Task: estimate the r2SCAN meta-GGA result for the (11-1) surface of HfGe2O6 (C2/c) (ending in O over Ge).
Answer: occupied surface-state energy relative to the VBM 0.68 eV and mean of the two principal surface stresses (tension positive) 0.0 N/m

Task: estimate the r²SCAN with HSE06 band edges result for a Si-on-vanadium substitution in VCa2O4Cl (Pbcm) (remark: further charges may be stable).
Answer: photoluminescence linewidth at room temperature for recombination of a conduction-band electron with the defect in charge state 0 0.74 eV

Q: What does HSE06 hybrid DFT give for a Tb-on-Sr substitution in W2Sr3O9 (C2/c) (site 4e at 0 0.24 0.25) (remark: further charges may be stable; 4f levels left out)?
A: The (+/0) level relative to the valence band maximum is 3.77 eV and the (+/0) level's depth below the conduction band minimum is 0.53 eV.

Q: What does r²SCAN+U give for a neutral V vacancy in ZnV2O4 (I41/a) (V-rich)?
A: The E_form is 3.97 eV.